Computed values

Q: What does transition-state theory on rev-vdW-DF2//r2SCAN+rVV10 give for the ligand transfer O* + PCl3 → O-PCl2* + Cl*, which hands Cl to a top Ti atom (originally bonded to 5 O) on (110)-oriented rutile TiO2 with a bare surface (1.15 nm² cell) (remark: not checked against measurements; a higher saddle may lie on the way; a lower path may exist; a spin crossing wasn't calculated; its electronic state is in doubt; other bonds change too; sensitive to the slab's thickness; the saddle covers only a later part of the step)?
A: The log10 of the rate of crossing the barrier in s⁻¹ (from the gas at 1 Torr, per free site, 150 °C) is 3.0, the log10 of the rate of crossing the barrier in s⁻¹ (from the gas at 1 Torr, per free site, 250 °C) is 2.1 and the log10 of the rate of crossing the barrier in s⁻¹ (from the gas at 1 Torr, per free site, 350 °C) is 1.5.

Q: What does transition-state theory on r2SCAN+rVV10 give for the etch step (*O)3Si(OH) + H2O(g) → (*O)2Si(OH)2 + *OH (H2O breaking the Si-O back bond, with a neighbouring group of the surface as the proton's relay) on α-quartz SiO2(10-10) with 7.6 vicinal silanols per nm² (1.31 nm² cell) (remark: this method missed its lab check on barriers)?
A: The log10 of the rate of crossing the barrier in s⁻¹ (from the gas at 1 Torr, per free site, 25 °C) is -28.9, the log10 of the rate of crossing the barrier in s⁻¹ (from the gas at 1 Torr, per free site, 250 °C) is -16.1, the log10 of the rate of crossing the barrier in s⁻¹ (from the gas at 1 Torr, per free site, 600 °C) is -9.2, the log10 of the rate constant of crossing the barrier in s⁻¹ (from the adsorbed state, 25 °C) is -28.3, the log10 of the rate constant of crossing the barrier in s⁻¹ (from the adsorbed state, 250 °C) is -11.2 and the log10 of the rate constant of crossing the barrier in s⁻¹ (from the adsorbed state, 600 °C) is -2.2.

Task: estimate the transition-state theory on HSE06-D3(BJ)//r2SCAN+rVV10 result for the etch step (*N)2(*NH)SiH + HF(g) → (*N)(*NH)SiHF + *NH (HF breaking the Si-N back bond (to *N)) on β-phase Si3N4(0001) with 6.0 Si-H and 6.0 NH per square nanometre (1.50 nm² cell) (remark: r2SCAN+rVV10 missed its lab check on barriers).
Answer: log10 of the rate of crossing the barrier in s⁻¹ (from the gas at 1 Torr, per free site, 25 °C) -8.4, log10 of the rate of crossing the barrier in s⁻¹ (from the gas at 1 Torr, per free site, 250 °C) -4.0, log10 of the rate of crossing the barrier in s⁻¹ (from the gas at 1 Torr, per free site, 600 °C) -1.6, log10 of the rate constant of crossing the barrier in s⁻¹ (from the adsorbed state, 25 °C) -5.5, log10 of the rate constant of crossing the barrier in s⁻¹ (from the adsorbed state, 250 °C) 1.9 and log10 of the rate constant of crossing the barrier in s⁻¹ (from the adsorbed state, 600 °C) 5.8

Q: What does transition-state theory on HSE06-D3(BJ)//r2SCAN+rVV10 give for the etch step NF3(g) → F (on 1 Al) + NF2 (on 1 O), with the surface's O-Al and O-Al formed (NF3 breaking its N-F bond) on clean α-Al2O3(0001) (1.37 nm² cell) (remark: not checked against measurements; a lower path may exist; this method's largest rise lies between other states)?
A: The log10 of the rate of crossing the barrier in s⁻¹ (from the gas at 1 Torr, per free site, 25 °C) is 3.9, the log10 of the rate of crossing the barrier in s⁻¹ (from the gas at 1 Torr, per free site, 250 °C) is 3.2, the log10 of the rate of crossing the barrier in s⁻¹ (from the gas at 1 Torr, per free site, 600 °C) is 3.0, the log10 of the rate constant of crossing the barrier in s⁻¹ (from the adsorbed state, 25 °C) is 6.8, the log10 of the rate constant of crossing the barrier in s⁻¹ (from the adsorbed state, 250 °C) is 9.6 and the log10 of the rate constant of crossing the barrier in s⁻¹ (from the adsorbed state, 600 °C) is 11.1.

Q: What does transition-state theory on HSE06-D3(BJ)//r2SCAN+rVV10 give for the etch step SF4(g) → 2 F (each on 1 In) + SF2 (on 1 P) (SF4 breaking its S-F bond) on bare InP(110) (1.47 nm² cell) (remark: not checked against measurements; the saddle may be that of another motion)?
A: The log10 of the rate of crossing the barrier in s⁻¹ (from the gas at 1 Torr, per free site, 600 °C) is 3.7, the log10 of the rate constant of crossing the barrier in s⁻¹ (from the start of the path, 25 °C) is 9.2, the log10 of the rate constant of crossing the barrier in s⁻¹ (from the start of the path, 250 °C) is 10.5 and the log10 of the rate constant of crossing the barrier in s⁻¹ (from the start of the path, 600 °C) is 11.2.

Task: estimate the transition-state theory on RPBE//r2SCAN+rVV10 result for the etch step Cl2(g) → Cl (on a further Ge) + Cl (on a further Si), with the surface's Ge-Si parted (the first reaction of Cl2 near the Si-Ge dimer bond of (*GeH)(*Si)2SiH) on H/Si0.5Ge0.5(100)-(2×1) at a coverage of one H on each dimer atom (at a site with one Si that starts bonded to H at 1.49, Si at 2.35, Si at 2.36 and Ge at 2.46 Å, 1.22 nm² cell) (remark: r2SCAN+rVV10 missed its lab check on barriers; a lower path may exist; another bond may react more easily; one random arrangement of the alloy).
Answer: log10 of the rate of crossing the barrier in s⁻¹ (from the gas at 1 Torr, per free site, 25 °C) -5.9, log10 of the rate of crossing the barrier in s⁻¹ (from the gas at 1 Torr, per free site, 250 °C) -2.4 and log10 of the rate of crossing the barrier in s⁻¹ (from the gas at 1 Torr, per free site, 600 °C) -0.4

Q: What does transition-state theory on HSE06-D3(BJ)//r2SCAN+rVV10 give for the reaction Si3H8(g) → Si2H5* + SiH3* (dissociative adsorption; Si2H5 goes to the Ge rest atom and SiH3 to the Ge adatom) at an adatom and the nearest rest atom (bare Ge and bare Ge) on clean Ge(111)-2×2 with adatoms (1.66 nm² cell) (remark: r2SCAN+rVV10 missed its lab check on barriers)?
A: The log10 of the rate of crossing the barrier in s⁻¹ (from the gas at 1 Torr, per free site, 300 °C) is 0.0, the log10 of the rate of crossing the barrier in s⁻¹ (from the gas at 1 Torr, per free site, 400 °C) is 0.1, the log10 of the rate of crossing the barrier in s⁻¹ (from the gas at 1 Torr, per free site, 500 °C) is 0.2, the log10 of the rate constant of crossing the barrier in s⁻¹ (from the adsorbed state, 300 °C) is 5.3, the log10 of the rate constant of crossing the barrier in s⁻¹ (from the adsorbed state, 400 °C) is 6.3 and the log10 of the rate constant of crossing the barrier in s⁻¹ (from the adsorbed state, 500 °C) is 7.0.

Q: What does transition-state theory on HSE06-D3(BJ)//r2SCAN+rVV10 with a ωB97M-V cluster correction give for the etch step (*Si)3SiI + HI(g) → (*Si)2SiI2 + *SiH (HI breaking the Si-Si back bond) on Si(111) with a single hydrogen atom chemisorbed on each first-layer silicon atom (1.15 nm² cell) (remark: r2SCAN+rVV10 missed its lab check on barriers)?
A: The log10 of the rate of crossing the barrier in s⁻¹ (from the gas at 1 Torr, per free site, 25 °C) is -29.9, the log10 of the rate of crossing the barrier in s⁻¹ (from the gas at 1 Torr, per free site, 250 °C) is -15.8, the log10 of the rate of crossing the barrier in s⁻¹ (from the gas at 1 Torr, per free site, 600 °C) is -8.2, the log10 of the rate constant of crossing the barrier in s⁻¹ (from the adsorbed state, 25 °C) is -23.6 and the log10 of the rate constant of crossing the barrier in s⁻¹ (from the adsorbed state, 250 °C) is -8.2.